TlGaTe2 (space group I4/mcm) by r2SCAN+rVV10 → rigidity modulus 17 GPa, E 43 GPa
AgGa2Te3I (space group No. 1) by r2SCAN → enthalpy of formation -0.4 eV atom⁻¹
K7TaAs4 (space group No. 31) by r2SCAN → net magnetic moment μ 0.0 μ_B/atom
CaBeSbH (space group P3m1) by r2SCAN → net magnetic moment μ 0.0 μ_B/atom
Li3Al(BO3)2 (space group No. 2) by HSE06 → calculated direct band gap 7.12 eV
LaCo2Ge2 (space group I4/mmm) by r2SCAN → mean atomic volume 17 Å³/atom
Ag2SnF7 (space group C2/c) by HSE06 → calculated electronic band gap 0.8 eV
Fe6Al2B (space group No. 225), (1 1 0) slab by r2SCAN → E_surf 2.2 J/m2
strontium magnesium fluoride (space group No. 36) by AFQMC on cohesion (against r2SCAN) → cohesive energy correction ΔE_coh from AFQMC -0.06 eV atom⁻¹
GdCoGa5 (space group No. 123) by r2SCAN → net magnetic moment μ 0.0 μ_B/atom
CaMgF4 (space group No. 15) by AFQMC on cohesion (against r2SCAN) → cohesive energy correction ΔE_coh from AFQMC -0.07 eV atom⁻¹
ordered Cs0.5Li0.5Cl (space group No. 129) by r2SCAN → calculated electronic band gap 5.9 eV
Co3Al2Ge2 (space group Immm) by PBEsol+DMFT at 600 K with a fixed double counting, paramagnetic → band gap of the paramagnetic state from DMFT 0.0 eV, mass renormalisation factor within DMFT 1.39, Sommerfeld parameter γ per f.u. in dynamical mean-field theory (DMFT) 10.0 mJ/(mol K²), DMFT instantaneous local magnetic moment 1.347 μB, DMFT persistent local moment 0.22 μB
Sr2LuOsO6 (space group No. 14) by HSE06 → maximum atomic magnetic moment μ_max 1.43 μB, μ0M 0.00 T, magnetic energy difference ΔE = E_other − EFM (lowest-energy other order) -32 meV per magnetic atom
Mn2PdB (space group Cmcm) by PBEsol → maximum atomic magnetic moment μ_max 1.83 μB, μ0M 0.00 T, abs((N_↑ − N_↓)/(N_↑ + N_↓)) at EF 0.00 %, magnetic energy difference ΔE = E_other − EFM (lowest-energy other order) -63 meV per magnetic atom
MnPd5 (space group No. 189), (11-20) slab by r2SCAN → E_surf 1.6 J/m2